{"compound": "the gas-phase dissociative ionization e⁻ + BMe3 → BMe2⁺ + CH3 + 2 e⁻", "method": "B2GP-PLYP-D3(BJ)//ωB97X-D3(BJ)", "remark": "not checked against measurements", "Eth (thermochemical, 0 K) [eV]": 10.31}
{"compound": "gas-phase dissociative ionization e⁻ + CuCp(OH) → Cu(OH)⁺ + Cp + 2 e⁻", "method": "ωB97M-V//ωB97X-D3(BJ)", "remark": "not checked against measurements", "Eth (thermochemical, 0 K) [eV]": 11.27}
{"compound": "gas-phase dissociative electron attachment e⁻ + Ge(allyl)Cl3 → Ge(allyl)Cl2⁻ + Cl", "method": "PBE0-D3(BJ)//ωB97X-D3(BJ)", "remark": "not checked against measurements", "Eth (thermochemical, 0 K) [eV]": 0.95}
{"compound": "gas-phase dissociative ionization e⁻ + Bi(NMe2)2 → Bi(NMe2)⁺ + NMe2 + 2 e⁻", "method": "B2GP-PLYP-D3(BJ)//ωB97X-D3(BJ)", "remark": "not checked against measurements; spin-contaminated", "Eth (thermochemical, 0 K) [eV]": 8.41}
{"compound": "reaction SnF(OH)3(g) + e⁻ → Sn(OH)3⁺(g) + F(g) + 2e⁻", "method": "CCSD(T)//ωB97X-D3(BJ)", "remark": "not checked against measurements", "Eth (thermochemical, 0 K) [eV]": 12.95}
{"compound": "gas-phase TiCl3⁺ production via e⁻ + TiCl3(NH3) → TiCl3⁺ + NH3 + 2e⁻", "method": "CCSD(T)//ωB97X-D3(BJ)", "remark": "not checked against measurements; some of this molecule's thresholds have a large triples correction", "Eth (thermochemical, 0 K) [eV]": 10.16}
{"compound": "dissociative electron attachment to gas-phase (COF)2 giving OCFCO⁻ (a weakly bound complex of fragments) + F", "system": "parent molecule: oxalyl fluoride", "method": "B2GP-PLYP-D3(BJ)//ωB97X-D3(BJ)", "remark": "not checked against measurements", "Eth (thermochemical, 0 K) [eV]": 2.50}
{"compound": "gas-phase dissociative electron attachment e⁻ + LuMe3 → LuMe2⁻ + CH3", "method": "ωB97M-V//ωB97X-D3(BJ)", "remark": "not checked against measurements", "Eth (thermochemical, 0 K) [eV]": 1.93}
{"compound": "the gas-phase ion-pair formation e⁻ + MoOI2 → MoI2⁺ + O⁻ + e⁻", "method": "CCSD(T)//ωB97X-D3(BJ)", "remark": "not checked against measurements; some of this molecule's thresholds have a large triples correction", "Eth (thermochemical, 0 K) [eV]": 13.39}
{"compound": "dissociative electron attachment to gas-phase GeH(vinyl) yielding GeH⁻ and neutral C2H3", "method": "CCSD(T)//ωB97X-D3(BJ)", "remark": "not checked against measurements", "Eth (thermochemical, 0 K) [eV]": 2.00}
{"compound": "gas-phase dissociative electron attachment e⁻ + CF3CH=CF2 → CF2=CH + CF3⁻", "system": "parent molecule: 1,1,3,3,3-pentafluoropropene", "method": "ωB97M-V//ωB97X-D3(BJ)", "remark": "not checked against measurements", "Eth (thermochemical, 0 K) [eV]": 3.00}
{"compound": "dissociative attachment process e + IrCl(CO) → Cl + Ir(CO)⁻ in the gas phase", "method": "r2SCAN-D4//ωB97X-D3(BJ)", "remark": "not checked against measurements; includes a large, rough spin-orbit shift", "Eth (thermochemical, 0 K) [eV]": 2.25}
{"compound": "ionizing electron–molecule collision e + Ga(OH) → OH + Ga⁺ + 2e in the gas phase", "method": "CCSD(T)//ωB97X-D3(BJ)", "remark": "not checked against measurements", "Eth (thermochemical, 0 K) [eV]": 10.68}
{"compound": "the gas-phase dissociative ionization e⁻ + P(NH2) → P⁺ + NH2 + 2 e⁻", "method": "PBE0-D3(BJ)//ωB97X-D3(BJ)", "remark": "not checked against measurements; a ground state's spin is unsure", "Eth (thermochemical, 0 K) [eV]": 13.71}
{"compound": "gas-phase dissociative electron attachment e⁻ + ZnH(NEt2) → Zn(NEt2) + H⁻", "method": "r2SCAN-D4//ωB97X-D3(BJ)", "remark": "not checked against measurements", "Eth (thermochemical, 0 K) [eV]": 2.76}
{"compound": "the gas-phase dissociative electron attachment e⁻ + Mo(O)EtCl → Mo(O)Et⁻ + Cl", "method": "CCSD(T)//ωB97X-D3(BJ)", "remark": "not checked against measurements; some of this molecule's thresholds have a large triples correction; a ground state's spin is unsure", "Eth (thermochemical, 0 K) [eV]": 3.63}